Computed values

Li<sub>3</sub>Sn in Fm-3m, No. 225, 3 GPa; DFT-r2SCAN; density of states within about 0.2 eV of the Fermi level: 0.292 states/eV per atom; mean Fermi velocity: 8.854 10⁵ m/s
CrCu<sub>2</sub>S<sub>4</sub> in P-42m, No. 111, (001) in-plane biaxial strain of +2%, no out-of-plane cell relaxation; mTASK; calculated smallest direct gap: 0.724 eV
Al<sub>3</sub>Pt<sub>2</sub>Y in P6/mmm, No. 191; MACE-MPA-0 (machine-learned potential); shear modulus (Hill average): 72.54 GPa; Young's modulus (Hill average): 185.5 GPa; elastic constant C11: 225.1 GPa; elastic constant C12: 84.37 GPa; elastic constant C13: 90.78 GPa; elastic constant C33: 282.2 GPa
ordered Ga<sub>0.5</sub>In<sub>0.5</sub>S in R-3m, No. 166; TM; formation energy: -0.49 eV per atom
ordered Ti<sub>2</sub>Ge<sub>0.5</sub>Si<sub>0.5</sub>C in P-6m2, No. 187; DFT-PBEsol; bulk modulus: 173 GPa
LuAl2Si2 in P-3m1, -0.8% biaxial strain in the (0001) plane; DFT-HSE06; calculated band gap: 0.00 eV
Ge<sub>3</sub>PbSiSn<sub>7</sub> in P3m1, No. 156, 1.5 GPa; DFT-r2SCAN; change in volume: -2.854 %
RbBrCl2 in R-3m; vdW-DF2; electron effective mass: 1.12 electron masses
AsCsF<sub>6</sub>Rb<sub>2</sub> in R3, No. 146; DFT-HSE06; calculated smallest direct gap: 6.270 eV
Ge5S3Se2 in Immm; DFT-HSE06 (remark: doubtful: it includes the strain energy of another functional's geometry); formation energy: -0.13 eV per atom
HNbSe<sub>2</sub> in R3m, No. 160; PET-MAD-S 1.6+D3(BJ) (machine-learned potential); elastic constant C44: 8.93 GPa; Poisson's ratio (Hill average): 0.236
AsSbSnSr<sub>2</sub> in P2<sub>1</sub>/m, No. 11; evGW@r2SCAN; calculated band gap: 0.97 eV
Pt6CdAg3 in Pm, +0.75% biaxial strain in the (010) plane; DFT-PBEsol; lowest optical phonon at the zone centre (negative if imaginary): 35.12 cm⁻¹
Ba<sub>2</sub>Cl<sub>2</sub>MgTe<sub>2</sub> in I4/mmm, No. 139; PET-OMAD-S (machine-learned potential); volume: 35.2 Å³ per atom
Pb<sub>3</sub>SeTe<sub>3</sub>Zn in Amm2, No. 38; DFT-r2SCAN; formation energy: -0.48 eV per atom
K2Tl2SeS3 in Fmm2; DFT-PBEsol; longitudinal speed of sound in a polycrystal: 2.780 km/s; transverse speed of sound in a polycrystal: 1.564 km/s; elastic Debye temperature: 174.2 K
BaTiMnAs2O in Pmmm; AM05+U; density of states within about 0.2 eV of the Fermi level: 0.247 states/eV per atom; spin polarisation near the Fermi level: 12.94 %; largest spin moment on one atom: 4.266 μB
AgAuSn<sub>4</sub> in P2/m, No. 10; vdW-DF-cx; density of states within about 0.2 eV of the Fermi level: 0.423 states/eV per atom
FSY in Pnma, No. 62; r2SCAN+D3(BJ); static dielectric constant: 11.1
Cs2Pd2PtSe4 in Fmmm; DFT-PBEsol (remark: doubtful); mean electronic relative permittivity: 7.262; long-wavelength refractive index (mean over directions): 2.695
CdMg<sub>2</sub>Se<sub>4</sub>Te<sub>2</sub>Zn<sub>3</sub> in Cm, No. 8; DFT-r2SCAN; volume: 27.0 Å³ per atom
Ge<sub>4</sub>TaV in C2/m, No. 12; PET-OMAD-S (machine-learned potential); volume: 15.1 Å³ per atom
CuRu<sub>3</sub>Y<sub>2</sub> in R-3m, No. 166; DFT-PBEsol; lattice constant a: 5.212 Å; lattice constant c: 12.91 Å; density: 8.934 g/cm³; mean distance to the nearest neighbour: 2.757 Å
F<sub>6</sub>ZnZr in R-3, No. 148, uniaxial [0001] strain of -0.8%; DFT-r2SCAN; energy relative to the unstrained cell: 0.048 meV/atom; uniaxial stress, positive in tension: 0.094 GPa
O<sub>5</sub>STi<sub>3</sub> in P31m, No. 157; HSE06+D3(BJ) (remark: doubtful: the cell and its end members may not have kept one structure); energy of mixing from TiS2 and TiO2 in the P-3m1 structure: 29.15 meV/atom
Bi<sub>2</sub>Cl<sub>2</sub>STe in P3m1, No. 156; HSE06+D3; calculated band gap: 1.62 eV
ZrTeSeCl2 in Cm; rev-vdW-DF2; energy of mixing from ZrSe2Cl2 and ZrTe2Cl2 in the C2/m structure: 1.080 meV/atom
Ga<sub>2</sub>Ru in Fddd, No. 70; DFT-HSE06; volume: 13.9 Å³ per atom
NOSb in P3<sub>2</sub>, No. 145; AFQMC; cohesive energy: 3.497 eV/atom
Cu<sub>4</sub>PtTa in F-43m, No. 216; EAM (force field); lowest optical phonon at the zone centre (negative if imaginary): 59.08 cm⁻¹
AlAs<sub>3</sub>In<sub>2</sub> in P6<sub>3</sub>mc, No. 186; DFT-r2SCAN; density: 5.022 g/cm³; mean distance to the nearest neighbour: 2.548 Å; lattice constant a: 4.203 Å; lattice constant c: 20.80 Å; mean distance from the As site to its 4 nearest neighbours: 2.584 Å
Hf<sub>5</sub>Pt<sub>3</sub> in P-4m2, No. 115, uniaxial [001] strain of +2%; PET-MAD-S 1.6 (machine-learned potential); volume: 18.6 Å³ per atom